Relaxed structures from a DFT study of interstitial Zn at the Al core of the 30° Shockley partial in AlP (F-43m)

They can include metastable forms and reference structures, such as a clean host or a free molecule. Learned potentials proposed many of the starting structures, and made any amorphous part.

The defect in the perfect supercell (Al288P288Zn, charge -2), relaxed in r2SCAN:
577
Lattice="20.1282 -18.9771 0 20.1282 18.9771 0 0 0 15.4947" pbc="T T T"
P 15.651 -13.421 0.004
P 22.365 -13.439 -0.001
Al 24.601 -12.651 -0.001
Al 17.893 -12.642 0.002
P 11.182 -10.278 -0.001
P 17.89 -10.272 0
P 24.598 -10.279 0
Al 13.417 -9.484 0
Al 20.128 -9.486 -0.001
Al 26.834 -9.491 0.001
P 13.417 -7.112 -0.001
P 20.126 -7.113 0
P 26.831 -7.119 0.002
Al 8.946 -6.325 -0.001
Al 15.654 -6.324 -0.001
Al 22.363 -6.324 0.001
Al 29.067 -6.329 0.003
P 15.654 -3.951 -0.001
P 22.361 -3.953 0.001
P 29.051 -3.957 0.007
P 35.771 -3.97 0.018
Al 4.479 -3.162 0.001
Al 11.182 -3.162 -0.002
Al 17.891 -3.161 0
Al 24.597 -3.163 0.001
Al 31.278 -3.163 0.021
P 11.182 -0.789 -0.001
P 17.891 -0.789 0
P 24.599 -0.791 0.001
P 31.302 -0.793 0.004
P 38.03 -0.774 0.018
Al 0.01 0.007 0.007
Al 6.71 0 -0.001
Al 13.419 0.001 0
Al 20.128 0 0
Al 26.836 -0.001 0.001
Al 33.534 0.011 0.005
P 6.709 2.372 -0.001
P 13.418 2.373 0
P 20.128 2.372 0
P 26.838 2.371 0
P 33.545 2.381 0.003
Al 8.946 3.162 0
Al 15.655 3.162 0
Al 22.365 3.161 0.001
Al 29.076 3.162 0
Al 35.771 3.19 0.017
P 8.944 5.534 0
P 15.655 5.535 0.001
P 22.366 5.533 0
P 29.074 5.535 -0.001
Al 11.18 6.323 0.001
Al 17.892 6.324 0.001
Al 24.602 6.324 -0.001
Al 31.309 6.327 -0.001
P 11.179 8.694 0.001
P 17.891 8.696 -0.001
P 24.601 8.697 -0.001
Al 13.417 9.484 0
Al 20.129 9.48 0.002
Al 26.838 9.488 -0.001
P 13.412 11.855 0
P 20.13 11.853 0.004
Al 15.649 12.635 0.009
Al 22.366 12.65 0
P 22.372 15.023 0.004
Al 17.955 15.772 0.101
Al 19.008 -15.812 1.936
P 19.009 -13.44 1.936
P 25.718 -13.442 1.937
Al 14.531 -12.639 1.942
Al 21.244 -12.65 1.935
P 14.534 -10.27 1.938
P 21.244 -10.278 1.937
P 27.954 -10.28 1.937
Al 10.063 -9.486 1.935
Al 16.771 -9.484 1.937
Al 23.48 -9.488 1.938
P 10.064 -7.115 1.935
P 16.772 -7.113 1.936
P 23.479 -7.117 1.937
P 30.19 -7.117 1.938
Al 12.298 -6.322 1.935
Al 19.008 -6.323 1.937
Al 25.714 -6.327 1.938
Al 32.425 -6.326 1.937
P 5.596 -3.954 1.936
P 12.301 -3.951 1.935
P 19.007 -3.952 1.937
P 25.709 -3.955 1.94
P 32.419 -3.954 1.94
Al 7.83 -3.162 1.936
Al 14.537 -3.16 1.936
Al 21.243 -3.162 1.937
Al 27.942 -3.163 1.944
P 1.124 -0.793 1.939
P 7.828 -0.79 1.935
P 14.536 -0.789 1.936
P 21.245 -0.791 1.937
P 27.95 -0.791 1.94
P 34.665 -0.791 1.933
Al 3.359 0 1.938
Al 10.064 0.002 1.936
Al 16.772 0.001 1.936
Al 23.481 -0.001 1.938
Al 30.186 0 1.941
Al 36.9 0.011 1.947
P 3.354 2.372 1.935
P 10.063 2.373 1.937
P 16.773 2.372 1.937
P 23.483 2.37 1.936
P 30.191 2.372 1.938
P 36.898 2.38 1.937
Al 5.59 3.163 1.936
Al 12.299 3.163 1.937
Al 19.009 3.163 1.938
Al 25.718 3.162 1.936
Al 32.425 3.168 1.939
P 12.3 5.535 1.937
P 19.01 5.533 1.937
P 25.719 5.534 1.936
P 32.426 5.539 1.937
Al 7.826 6.326 1.937
Al 14.536 6.326 1.938
Al 21.246 6.321 1.936
Al 27.954 6.326 1.936
P 14.536 8.697 1.938
P 21.249 8.692 1.938
P 27.956 8.697 1.935
Al 10.062 9.488 1.938
Al 16.774 9.483 1.938
Al 23.483 9.487 1.937
P 16.777 11.854 1.941
P 23.485 11.858 1.936
Al 25.72 12.651 1.935
Al 21.277 15.815 1.948
Al 34.654 -3.167 1.95
Al 19.018 12.619 1.952
P 19.055 14.989 2.008
P 20.126 -16.606 3.872
Al 22.363 -15.816 3.872
P 15.652 -13.437 3.874
P 22.363 -13.443 3.873
Al 17.89 -12.651 3.873
Al 24.6 -12.652 3.874
P 11.18 -10.276 3.873
P 17.889 -10.278 3.873
P 24.599 -10.28 3.873
Al 13.415 -9.484 3.874
Al 20.126 -9.488 3.874
Al 26.836 -9.489 3.874
P 13.416 -7.112 3.873
P 20.125 -7.116 3.874
P 26.835 -7.117 3.874
Al 8.947 -6.325 3.872
Al 15.654 -6.323 3.874
Al 22.362 -6.326 3.874
Al 29.071 -6.327 3.875
P 8.95 -3.953 3.871
P 15.654 -3.951 3.873
P 22.359 -3.954 3.875
P 29.069 -3.954 3.876
P 35.784 -3.953 3.878
Al 4.486 -3.163 3.877
Al 11.185 -3.16 3.872
Al 17.89 -3.162 3.873
Al 24.595 -3.163 3.877
Al 31.306 -3.161 3.877
P 4.477 -0.791 3.874
P 11.183 -0.788 3.872
P 17.89 -0.79 3.874
P 24.598 -0.791 3.875
P 31.308 -0.79 3.875
P 38.019 -0.793 3.877
Al 0 -0.001 3.872
Al 6.713 0.001 3.873
Al 13.419 0.001 3.873
Al 20.127 0 3.874
Al 26.835 0 3.876
Al 33.546 -0.002 3.871
P 6.709 2.373 3.873
P 13.419 2.373 3.874
P 20.128 2.371 3.874
P 26.835 2.372 3.874
P 33.545 2.372 3.874
Al 8.945 3.164 3.873
Al 15.656 3.163 3.875
Al 22.366 3.159 3.873
Al 29.073 3.162 3.874
Al 35.78 3.168 3.875
P 8.946 5.536 3.874
P 15.655 5.535 3.874
P 22.366 5.53 3.873
P 29.073 5.535 3.873
Al 11.183 6.327 3.874
Al 17.892 6.321 3.875
Al 24.602 6.323 3.873
Al 31.309 6.328 3.874
P 11.182 8.699 3.874
P 17.893 8.693 3.876
P 24.603 8.695 3.872
Al 13.419 9.488 3.874
Al 20.134 9.475 3.879
Al 26.839 9.487 3.872
P 20.139 11.844 3.884
P 13.419 11.862 3.874
P 26.84 11.86 3.872
Al 22.373 12.645 3.876
Al 15.658 12.651 3.874
P 22.382 15.019 3.883
Al 17.889 15.813 3.898
Al 19.007 -15.815 5.809
P 19.008 -13.442 5.809
P 25.719 -13.442 5.81
Al 21.244 -12.651 5.81
Al 14.532 -12.646 5.809
P 14.534 -10.275 5.809
P 21.244 -10.279 5.81
P 27.955 -10.279 5.811
Al 10.061 -9.486 5.809
Al 16.771 -9.485 5.81
Al 23.48 -9.489 5.81
P 10.064 -7.114 5.809
P 16.771 -7.114 5.809
P 23.48 -7.117 5.811
P 30.192 -7.116 5.811
Al 12.299 -6.32 5.81
Al 19.006 -6.325 5.81
Al 25.716 -6.326 5.811
Al 32.428 -6.324 5.812
P 5.605 -3.956 5.809
P 19.006 -3.953 5.81
P 25.714 -3.954 5.811
P 32.427 -3.952 5.812
P 12.301 -3.95 5.809
Al 7.836 -3.161 5.809
Al 14.536 -3.16 5.809
Al 21.241 -3.162 5.811
Al 27.95 -3.163 5.811
Al 34.663 -3.159 5.81
P 1.119 -0.791 5.809
P 7.831 -0.789 5.809
P 14.536 -0.789 5.81
P 21.244 -0.791 5.811
P 27.954 -0.791 5.812
P 34.662 -0.789 5.811
Al 3.355 0 5.809
Al 10.065 0.002 5.81
Al 16.773 0.001 5.811
Al 23.479 -0.001 5.811
Al 30.19 0.001 5.811
Al 36.897 0 5.811
P 3.353 2.372 5.81
P 10.065 2.374 5.81
P 16.773 2.372 5.811
P 23.482 2.37 5.811
P 30.19 2.373 5.81
P 36.899 2.373 5.809
Al 5.59 3.163 5.81
Al 12.3 3.165 5.811
Al 19.009 3.16 5.81
Al 25.717 3.163 5.811
Al 32.425 3.164 5.81
P 12.3 5.536 5.811
P 19.011 5.531 5.811
P 25.719 5.534 5.811
P 32.426 5.537 5.809
Al 7.826 6.327 5.81
Al 14.536 6.326 5.81
Al 21.248 6.317 5.812
Al 27.954 6.326 5.81
P 14.537 8.698 5.811
P 21.253 8.685 5.811
P 27.955 8.698 5.81
Al 10.062 9.489 5.811
Al 16.774 9.488 5.812
Al 23.486 9.483 5.81
P 16.774 11.859 5.811
P 23.491 11.855 5.81
Al 19.011 12.644 5.81
Al 25.724 12.65 5.81
P 19.02 15.016 5.812
Al 21.254 15.815 5.811
P 20.126 -16.606 7.747
Al 22.364 -15.815 7.747
P 15.652 -13.437 7.744
P 22.363 -13.442 7.746
Al 24.6 -12.652 7.746
Al 17.89 -12.649 7.746
P 11.18 -10.277 7.745
P 17.889 -10.277 7.746
P 24.599 -10.279 7.747
Al 13.416 -9.482 7.744
Al 20.126 -9.489 7.746
Al 26.836 -9.489 7.747
P 13.416 -7.111 7.745
P 20.125 -7.116 7.747
P 26.836 -7.117 7.747
Al 8.948 -6.325 7.747
Al 15.653 -6.324 7.746
Al 22.362 -6.326 7.747
Al 29.073 -6.326 7.748
P 8.95 -3.952 7.747
P 15.654 -3.951 7.747
P 22.36 -3.954 7.747
P 29.068 -3.954 7.747
P 35.785 -3.953 7.744
Al 4.487 -3.163 7.743
Al 11.184 -3.161 7.747
Al 17.89 -3.161 7.748
Al 24.595 -3.163 7.746
Al 31.304 -3.162 7.747
P 4.477 -0.79 7.744
P 11.183 -0.789 7.747
P 17.89 -0.79 7.747
P 24.598 -0.791 7.747
P 31.31 -0.79 7.747
P 38.02 -0.792 7.743
Al 0 -0.002 7.747
Al 6.713 0.001 7.746
Al 13.42 0.002 7.747
Al 20.127 -0.001 7.748
Al 26.834 0 7.747
P 6.71 2.373 7.746
P 13.418 2.374 7.747
P 20.128 2.371 7.748
P 26.837 2.372 7.748
P 33.544 2.373 7.746
Al 8.947 3.164 7.747
Al 15.655 3.163 7.747
Al 22.366 3.159 7.749
Al 29.074 3.163 7.748
Al 35.779 3.167 7.743
P 8.945 5.536 7.747
P 15.655 5.535 7.748
P 22.367 5.53 7.749
P 29.072 5.536 7.747
Al 11.182 6.326 7.747
Al 17.893 6.323 7.748
Al 24.603 6.323 7.748
Al 31.308 6.327 7.745
P 11.182 8.699 7.748
P 17.893 8.694 7.746
P 24.603 8.695 7.748
Al 13.42 9.49 7.749
Al 20.133 9.475 7.744
Al 26.839 9.487 7.748
P 20.139 11.845 7.739
P 13.419 11.862 7.749
P 26.84 11.859 7.748
Al 22.373 12.646 7.745
Al 15.656 12.65 7.749
P 22.384 15.019 7.737
Al 17.891 15.817 7.726
Al 33.548 0.001 7.75
P 19.056 14.993 9.617
Al 19.008 -15.811 9.685
P 19.009 -13.439 9.682
P 25.718 -13.441 9.683
Al 14.531 -12.638 9.677
Al 21.244 -12.649 9.682
P 14.534 -10.269 9.68
P 21.244 -10.278 9.683
P 27.954 -10.28 9.684
Al 10.063 -9.486 9.683
Al 16.771 -9.484 9.681
Al 23.48 -9.488 9.684
P 10.064 -7.115 9.684
P 16.772 -7.112 9.683
P 23.479 -7.117 9.683
P 30.19 -7.117 9.685
Al 12.298 -6.322 9.683
Al 19.008 -6.323 9.684
Al 25.715 -6.326 9.683
Al 32.426 -6.326 9.685
P 5.597 -3.954 9.683
P 12.301 -3.951 9.684
P 19.008 -3.952 9.684
P 25.71 -3.955 9.682
P 32.419 -3.954 9.684
Al 7.831 -3.161 9.684
Al 14.537 -3.16 9.684
Al 21.243 -3.162 9.684
Al 27.943 -3.163 9.68
Al 34.654 -3.166 9.674
P 1.125 -0.792 9.68
P 7.829 -0.79 9.683
P 14.536 -0.789 9.684
P 21.245 -0.791 9.685
P 27.951 -0.791 9.683
P 34.666 -0.791 9.688
Al 3.36 0 9.683
Al 10.064 0.002 9.684
Al 16.772 0.001 9.684
Al 23.481 -0.001 9.686
Al 30.186 0 9.682
Al 36.902 0.012 9.67
P 3.355 2.373 9.683
P 10.064 2.373 9.683
P 16.773 2.373 9.684
P 23.483 2.37 9.686
P 30.191 2.372 9.683
P 36.897 2.382 9.681
Al 5.59 3.164 9.682
Al 12.299 3.163 9.683
Al 19.009 3.163 9.686
Al 25.718 3.162 9.685
Al 32.425 3.169 9.68
P 12.3 5.535 9.684
P 19.01 5.534 9.685
P 25.72 5.534 9.685
P 32.426 5.54 9.681
Al 7.826 6.326 9.684
Al 14.536 6.326 9.685
Al 21.247 6.322 9.684
Al 27.954 6.326 9.685
P 14.537 8.698 9.685
P 21.249 8.692 9.685
P 27.956 8.697 9.684
Al 10.062 9.488 9.685
Al 16.775 9.484 9.683
Al 23.483 9.487 9.685
P 16.778 11.855 9.681
P 23.485 11.859 9.685
Al 19.019 12.623 9.673
Al 25.721 12.652 9.683
Al 21.278 15.817 9.669
Al 17.949 15.77 11.524
P 20.131 -16.596 11.621
Al 22.368 -15.811 11.621
P 15.65 -13.419 11.614
P 22.365 -13.438 11.62
Al 24.601 -12.65 11.62
Al 17.892 -12.644 11.617
P 11.181 -10.277 11.62
P 17.89 -10.272 11.619
P 24.599 -10.279 11.62
Al 13.416 -9.485 11.619
Al 20.128 -9.484 11.62
Al 26.835 -9.49 11.62
P 13.417 -7.112 11.62
P 20.126 -7.113 11.62
P 26.831 -7.118 11.62
Al 8.946 -6.326 11.62
Al 15.654 -6.323 11.62
Al 22.363 -6.325 11.62
Al 29.066 -6.33 11.619
P 8.947 -3.953 11.621
P 15.654 -3.951 11.62
P 22.361 -3.953 11.621
P 29.053 -3.957 11.617
P 35.77 -3.97 11.602
Al 4.479 -3.162 11.618
Al 11.183 -3.161 11.621
Al 17.89 -3.162 11.62
Al 24.597 -3.163 11.621
Al 31.282 -3.161 11.604
P 4.474 -0.79 11.621
P 11.182 -0.789 11.62
P 17.891 -0.789 11.621
P 24.6 -0.791 11.622
P 31.302 -0.793 11.618
P 38.03 -0.773 11.602
Al 0.011 0.011 11.611
Al 6.71 0 11.62
Al 13.418 0.001 11.62
Al 20.128 0 11.622
Al 26.837 -0.001 11.622
Al 33.532 0.009 11.616
P 6.708 2.372 11.62
P 13.418 2.373 11.621
P 20.128 2.372 11.621
P 26.837 2.372 11.622
P 33.546 2.381 11.617
Al 8.945 3.162 11.62
Al 15.655 3.163 11.622
Al 22.365 3.161 11.622
Al 29.075 3.161 11.621
Al 35.773 3.193 11.6
P 8.944 5.534 11.621
P 15.655 5.535 11.621
P 22.365 5.533 11.622
P 29.074 5.534 11.621
Al 11.181 6.324 11.621
Al 17.892 6.324 11.622
Al 24.602 6.324 11.622
Al 31.311 6.328 11.62
P 11.178 8.694 11.621
P 17.891 8.696 11.623
P 24.602 8.697 11.622
Al 13.415 9.482 11.623
Al 20.13 9.482 11.62
Al 26.839 9.488 11.621
P 13.412 11.855 11.624
P 20.131 11.854 11.617
P 26.837 11.861 11.621
Al 15.651 12.639 11.613
Al 22.366 12.65 11.62
P 22.372 15.024 11.617
Al 19.03 -15.784 13.555
P 19.015 -13.42 13.557
P 25.717 -13.444 13.557
Al 14.532 -12.642 13.556
Al 21.252 -12.64 13.558
P 14.535 -10.271 13.556
P 21.248 -10.271 13.557
P 27.948 -10.285 13.558
Al 10.062 -9.487 13.557
Al 16.772 -9.483 13.557
Al 23.483 -9.485 13.557
P 10.064 -7.115 13.557
P 16.772 -7.112 13.557
P 23.48 -7.114 13.558
P 30.174 -7.13 13.558
Al 32.407 -6.356 13.56
Al 12.299 -6.322 13.557
Al 19.008 -6.324 13.557
Al 25.716 -6.325 13.559
P 5.593 -3.953 13.557
P 12.3 -3.951 13.557
P 19.008 -3.952 13.558
P 25.712 -3.954 13.558
P 32.337 -3.986 13.561
Al 7.828 -3.162 13.556
Al 14.536 -3.161 13.557
Al 21.244 -3.162 13.559
Al 27.946 -3.162 13.559
Al 34.54 -3.205 13.555
Zn 36.895 -2.368 13.562
P 1.114 -0.792 13.556
P 7.828 -0.79 13.557
P 14.536 -0.789 13.557
P 21.245 -0.791 13.558
P 27.953 -0.791 13.559
P 34.641 -0.774 13.558
Al 3.351 0 13.556
Al 10.063 0.001 13.557
Al 16.773 0.002 13.559
Al 23.481 -0.001 13.558
Al 30.19 -0.001 13.558
Al 36.899 0.132 13.56
P 3.354 2.372 13.557
P 10.063 2.373 13.557
P 16.773 2.373 13.558
P 23.483 2.371 13.558
P 30.193 2.371 13.558
P 36.901 2.469 13.555
Al 5.59 3.162 13.558
Al 12.3 3.164 13.558
Al 19.009 3.162 13.558
Al 25.718 3.163 13.559
Al 32.428 3.165 13.557
P 12.3 5.535 13.558
P 19.01 5.534 13.558
P 25.72 5.534 13.558
P 32.428 5.538 13.557
Al 7.824 6.322 13.558
Al 14.536 6.324 13.558
Al 21.246 6.324 13.559
Al 27.955 6.326 13.557
P 14.537 8.696 13.559
P 21.247 8.695 13.558
P 27.956 8.698 13.557
Al 10.055 9.478 13.558
Al 16.772 9.491 13.56
Al 23.481 9.488 13.557
P 16.772 11.864 13.558
P 23.482 11.861 13.558
Al 19.018 12.637 13.557
Al 25.718 12.652 13.558
P 19.033 15.006 13.559
Al 21.262 15.81 13.559
P 20.13 -16.597 15.492
Al 22.368 -15.81 15.493
P 8.947 -3.953 15.493
P 4.473 -0.79 15.492
P 26.838 11.86 15.493
